Calculated properties

| Crystal | Space group | System | experiment | Functional | Remark | Result |
|---|---|---|---|---|---|---|
| rhombohedral RhKSe2 | R-3m, #166 | - | - | hybrid DFT (HSE06) | - | lattice constant a 3.831 Å; lattice constant c 21.48 Å; density 5.475 g/cm³; mean distance to the nearest neighbour 2.700 Å; mean distance from Se to its 3 nearest neighbours 2.519 Å |
| orthorhombic SnGe2 | Imm2, #44 | - | - | DFT (r2SCAN) | - | lattice constant a 4.225 Å; lattice constant b 12.68 Å; lattice constant c 5.985 Å; density 5.469 g/cm³; mean distance to the nearest neighbour 2.528 Å |
| Nb2CuAl3 | R-3m | - | - | DFT (r2SCAN) | - | lattice constant a 5.127 Å; lattice constant c 11.92 Å; density 6.064 g/cm³; mean distance to the nearest neighbour 2.618 Å; mean distance from Nb to its 16 nearest neighbours 2.989 Å |
| orthorhombic Sc3SeS2 | Immm, #71 | - | - | DFT (r2SCAN) | - | lattice constant a 3.742 Å; lattice constant b 5.289 Å; lattice constant c 11.26 Å; density 4.144 g/cm³; mean distance to the nearest neighbour 2.590 Å |
| orthorhombic Nb2Ta2CN3 | Pmm2, #25 | - | - | DFT (r2SCAN) | - | lattice constant a 2.871 Å; lattice constant b 2.974 Å; lattice constant c 10.28 Å; density 11.39 g/cm³; mean distance to the nearest neighbour 2.231 Å |
| BaAs2Bi | C2/m | - | - | DFT (r2SCAN) | - | lattice constant a 12.59 Å; lattice constant b 8.324 Å; lattice constant c 5.264 Å; density 6.463 g/cm³; mean distance to the nearest neighbour 2.731 Å; β of the conventional cell 112.4 ° |
| tetragonal ordered Mg0.5Zn0.5Se | I-42d, #122 | - | - | DFT (r2SCAN) | - | lattice constant a 5.821 Å; lattice constant c 11.56 Å; density 4.198 g/cm³; mean distance to the nearest neighbour 2.490 Å; mean distance from Se to its 4 nearest neighbours 2.516 Å |
| trigonal SnRu3Sc2 | P-3m1, #164 | - | - | DFT (r2SCAN) | - | lattice constant a 4.550 Å; lattice constant c 5.431 Å; density 8.727 g/cm³; mean distance to the nearest neighbour 2.708 Å |
| tetragonal Pd2Ti | I4/mmm, #139 | -2% uniaxial deformation along [001] | unstrained Pd2Ti (MoSi2 type, I4/mmm): a = 3.24, c = 8.48 Å | DFT (r2SCAN) | - | lattice constant a 3.271 Å; lattice constant c 8.494 Å; density 9.527 g/cm³; mean distance to the nearest neighbour 2.677 Å; shortest distance from Pd to its first shell of neighbours 2.677 Å; longest distance from Pd to its first shell of neighbours 3.271 Å |
| orthorhombic Sc3Se2S | Immm, #71 | -1% uniaxial deformation along [001] | - | DFT (r2SCAN) | - | lattice constant a 3.823 Å; lattice constant b 5.345 Å; lattice constant c 11.42 Å; density 4.624 g/cm³; mean distance to the nearest neighbour 2.610 Å; shortest distance from Se to its first shell of neighbours 2.688 Å |
| monoclinic CaPAs | P21/m, #11 | - | - | DFT-PBEsol | - | lattice constant a 4.477 Å; lattice constant b 3.646 Å; lattice constant c 7.930 Å; density 3.864 g/cm³; mean distance to the nearest neighbour 2.554 Å; mean distance from Ca to its 12 nearest neighbours 3.191 Å |
| La4O4TeS | Cmmm | -0.8% biaxial strain in the (100) plane | - | DFT (r2SCAN) | - | lattice constant a 5.765 Å; lattice constant b 12.80 Å; lattice constant c 5.691 Å; density 6.161 g/cm³; mean distance to the nearest neighbour 2.586 Å; shortest distance from La to its first shell of neighbours 2.366 Å |
| monoclinic Mg8SeSTe6 | Pm, #6 | -1% uniaxial deformation along [010] | - | hybrid DFT (HSE06) | - | lattice constant a 7.251 Å; lattice constant b 8.837 Å; lattice constant c 7.756 Å; density 3.579 g/cm³; mean distance to the nearest neighbour 2.624 Å; shortest distance from Se to its first shell of neighbours 2.581 Å |
| trigonal Cd3MgSeTe3 | P3m1, #156 | +0.75% uniaxial deformation along [11-20] | - | hybrid DFT (HSE06) | - | lattice constant a 4.548 Å; lattice constant c 14.84 Å; density 5.116 g/cm³; mean distance to the nearest neighbour 2.759 Å; shortest distance from Cd to its first shell of neighbours 2.665 Å; longest distance from Cd to its first shell of neighbours 2.848 Å |
| orthorhombic Ni2Se | Cmcm, #63 | - | - | r²SCAN+rVV10 | - | lattice constant a 3.525 Å; lattice constant b 14.48 Å; lattice constant c 3.581 Å; density 7.134 g/cm³; mean distance to the nearest neighbour 2.289 Å |
| orthorhombic Ga5PAsSb3 | Imm2, #44 | pressure: 1 GPa | - | hybrid DFT (HSE06) | - | lattice constant a 4.165 Å; lattice constant b 4.166 Å; density 5.349 g/cm³; mean distance to the nearest neighbour 2.531 Å; mean distance from the Ga site to its 4 nearest neighbours 2.550 Å |
| cubic CuPdIrTi | F-43m, #216 | - | - | DFT (r2SCAN) | - | lattice constant a 6.067 Å; density 12.20 g/cm³; mean distance to the nearest neighbour 2.627 Å |
| monoclinic ordered Mo0.75W0.25O3 | Cm, #8 | biaxially strained by -2.4% in the (001) plane | - | DFT (r2SCAN) | - | lattice constant a 10.45 Å; lattice constant b 10.44 Å; lattice constant c 4.089 Å; density 4.941 g/cm³; mean distance to the nearest neighbour 1.754 Å; shortest distance from Mo to its first shell of neighbours 1.703 Å |
| rhombohedral Th3N4 (thorium(IV) nitride) | R-3m, #166 | - | a = 3.871, c = 27.385 Å (Al4C3 type, 298 K, X-ray powder diffraction), density = 10400 kg/m³ (hexagonal) | DFT-PBEsol | - | lattice constant a 3.854 Å; lattice constant c 26.92 Å; density 10.82 g/cm³; mean distance to the nearest neighbour 2.392 Å |
| antifluorite magnesium silicide | - | biaxially strained by +2% in the (111) plane | unstrained Mg2Si (antifluorite, Fm-3m): a = 6.34 Å; unstrained Mg2Si (fluorite, Fm-3m): density = 1.94 g/cm³ (293 K) | DFT (r2SCAN) | - | lattice constant a 6.397 Å; density 1.947 g/cm³; mean distance to the nearest neighbour 2.726 Å; shortest distance from Si to its first shell of neighbours 2.726 Å; longest distance from Si to its first shell of neighbours 2.784 Å; strain normal to the (111) plane -0.761 % |
| orthorhombic HfSc2Mg | Cmmm, #65 | - | - | DFT (r2SCAN) | - | lattice constant a 4.589 Å; lattice constant b 4.591 Å; lattice constant c 8.892 Å; density 5.189 g/cm³; mean distance to the nearest neighbour 3.174 Å; mean distance from Hf to its 12 nearest neighbours 3.184 Å |
| rhombohedral PbPdF6 | R-3, #148 | biaxially strained by +1% in the (0001) plane | - | DFT (r2SCAN) | doubtful: two programs disagree under PBEsol | lattice constant a 5.362 Å |
| rhombohedral NiPd | R-3m, #166 | - | - | DFT (r2SCAN) | - | lattice constant a 2.682 Å; lattice constant c 12.65 Å; density 10.44 g/cm³; mean distance to the nearest neighbour 2.616 Å; mean distance from Pd to its 12 nearest neighbours 2.649 Å |
| BaSr3Zn2 | P4mm | - | - | DFT (r2SCAN) | - | lattice constant a 3.997 Å; lattice constant c 14.60 Å; density 3.780 g/cm³; mean distance to the nearest neighbour 3.385 Å; shortest distance from Sr to its first shell of neighbours 3.348 Å; longest distance from Sr to its first shell of neighbours 4.431 Å |